Na₃Ca₂TaO₆ (sodium calcium tantalum oxide) (Fddd), (001) surface, 4.9 Å thick film by r²SCAN+rVV10 → E_surf 1.29 J m⁻²
Mn-Co compound MnCo₂ (Cmcm), (001) surface, 3.9 Å thick film by PBEsol → E_surf 3.01 J m⁻²